First-principles data

When ordered Ta0.5Nb0.5C (space group Pmm2) (in the unit cell of TaNbN2) is calculated with DFT-PBE, the avg. NN distance rNN is 2.234 Å and the ⟨d⟩ from the C site to its 6 NNs is 2.237 Å. When ordered Sn0.75Si0.25 (space group P3m1) is calculated with HSE03 (remark: doubtful: the step to a band edge, which was taken from another method's bands, may not hold here), the theoretical lowest direct band-gap energy E_dir is 0.275 eV. We ran PET-OMAD-S (machine-learned potential) on L12 PtCu3 and found that its VRH shear modulus G is 59.75 GPa, its Young's modulus E in the Hill approximation is 161.8 GPa, its elastic stiffness constant C11 is 226.7 GPa, its elastic stiffness constant C12 is 163.6 GPa, its elastic stiffness constant C44 is 91.42 GPa and its Poisson's ratio (Voigt–Reuss–Hill average) is 0.354. We ran DFT (LDA) on a nanosheet of BiSbTe3 and found that its E_vac − E_VBM is 5.2 eV. When La2FeCo17Ge8 (space group Fmmm) is calculated with DFT-PBE, the V/N is 13 Å³/atom. When ordered Hf0.25Zr0.25Ti0.5O2 (space group I-4) is calculated with MACE-MPA-0+D3(BJ) (machine-learned potential), the heat of formation is -3.4 eV/atom. We ran PET-OMat-S (machine-learned potential) on GeSi4C (space group Imm2) (uniaxially strained by -1% along [001]) and found that its V/N is 17 Å³/atom. We ran DFT (LDA) on Zr4CdAlC2 (space group P-6m2) (biaxially strained by +1.5% in the (0001) plane, cell otherwise fixed) and found that its electronic density of states near the Fermi level (within about 0.2 eV) is 0.613 states/eV per atom.